Calculated properties

Task: estimate the r²SCAN+rVV10 result for Hf(NMe2)4 adsorbed on aminated monoclinic HfO2(001), with 3.8 bridging NH2 and 3.8 bridging OH per nm² (molecular adsorption, coverage 0.95 nm⁻²) (remark: not checked against measurements; the surface is metastable, as it has a lower form; at best metastable, as a reacted form is lower in r2SCAN+rVV10).
Answer: binding energy to the surface (negative if bound) -1.55 eV

Q: What does ωB97M-V//ωB97X-D3(BJ) give for gaseous CoF(CO) (name: carbonylfluorocobalt)?
A: The ground-state spin multiplicity (2S + 1) is 3.

Q: What does B2GP-PLYP-D3(BJ)//ωB97X-D3(BJ) give for the gas-phase dissociative electron attachment e⁻ + Se(NMe2) → Se⁻ + NMe2 (remark: not checked against measurements)?
A: The minimum energy thermochemically required for the reaction at 0 K is 0.56 eV.

Q: What does B2GP-PLYP-D3(BJ)//ωB97X-D3(BJ) give for the O⁻ + Ga channel in DEA to gaseous GaO (remark: not checked against measurements)?
A: The minimum energy thermochemically required for the reaction at 0 K is 2.62 eV.